{"compound": "ordered PbS0.8Se0.2", "space_group": "C2/m, No. 12", "method": "MACE-MPA-0 (machine-learned potential)", "polycrystalline shear modulus in the Voigt-Reuss-Hill approximation [GPa]": 24.00, "E_Hill [GPa]": 61.78, "Poisson's ratio (Voigt–Reuss–Hill average)": 0.287, "polycrystalline P-wave velocity [km/s]": 3.293, "transverse wave speed cT in a polycrystalline solid [km/s]": 1.799, "Debye temperature (elastic) [K]": 197.1}
{"compound": "ZrSnS4", "space_group": "P2/m, No. 10", "method": "PBE+D3(BJ)", "remark": "doubtful", "polycrystalline shear modulus in the Voigt-Reuss-Hill approximation [GPa]": 21.47, "E_Hill [GPa]": 53.70, "Poisson's ratio (Voigt–Reuss–Hill average)": 0.251}
{"compound": "ordered Al1.5Ga0.5O3", "space_group": "Cm, No. 8", "method": "PBE", "polycrystalline shear modulus in the Voigt-Reuss-Hill approximation [GPa]": 90.96, "E_Hill [GPa]": 232.9, "enthalpy of mixing ΔH_mix from the C2/m end members Ga2O3 and Al2O3 [meV per atom]": 13.89}
{"compound": "fcc La", "space_group": "Fm-3m", "method": "PET-OMat-S (machine-learned potential)", "polycrystalline shear modulus in the Voigt-Reuss-Hill approximation [GPa]": 11.04, "E_Hill [GPa]": 28.25, "elastic constant C11 [GPa]": 30.43, "elastic constant C12 [GPa]": 16.83, "elastic constant C44 [GPa]": 15.27, "Poisson's ratio (Voigt–Reuss–Hill average)": 0.280, "lab value": "C11 34.5 GPa (fcc, single crystal, 298 K, metastable fcc phase), C12 20.4 GPa (fcc, single crystal, 298 K, metastable fcc phase), C44 18 GPa (fcc), Poisson's ratio 0.28 (fcc, polycrystal, derived from measured elastic moduli); La (P63/mmc): Young's modulus 37.46 GPa (polycrystal, 298 K); La (dhcp, P63/mmc): shear modulus 14.9 GPa"}
{"compound": "ZrTiCl8", "space_group": "P2", "method": "PET-MAD-S 1.6+D3(BJ) (machine-learned potential)", "polycrystalline shear modulus in the Voigt-Reuss-Hill approximation [GPa]": 7.87, "E_Hill [GPa]": 19.74, "maximum phonon frequency at Γ (simulation cell) [cm-1]": 446.0, "enthalpy of mixing ΔH_mix from the P2/c end members ZrCl4 and TiCl4 [meV per atom]": 1.861, "Poisson's ratio (Voigt–Reuss–Hill average)": 0.255}
{"compound": "MgCdZn4O6", "space_group": "P3m1", "method": "PBEsol", "polycrystalline shear modulus in the Voigt-Reuss-Hill approximation [GPa]": 34.10, "E_Hill [GPa]": 94.13, "elastic constant C11 [GPa]": 178.4, "elastic constant C12 [GPa]": 106.9}
{"compound": "Li3TlSe3", "space_group": "Pm-3m", "method": "PET-MAD-S 1.6 (machine-learned potential)", "polycrystalline shear modulus in the Voigt-Reuss-Hill approximation [GPa]": 20.87, "E_Hill [GPa]": 52.84, "elastic constant C11 [GPa]": 76.27, "elastic constant C12 [GPa]": 18.31, "elastic constant C44 [GPa]": 16.72, "maximum phonon frequency at Γ (simulation cell) [cm-1]": 225.8}
{"compound": "Lu4MgHgS8", "space_group": "F-43m, No. 216", "method": "SevenNet-l3i5 (machine-learned potential)", "polycrystalline shear modulus in the Voigt-Reuss-Hill approximation [GPa]": 23.83, "E_Hill [GPa]": 63.75, "maximum phonon frequency at Γ (simulation cell) [cm-1]": 343.2, "enthalpy of mixing ΔH_mix from the Fd-3m end members Lu2HgS4 and Lu2MgS4 [meV per atom]": 1.294, "Poisson's ratio (Voigt–Reuss–Hill average)": 0.338, "polycrystalline P-wave velocity [km/s]": 4.100}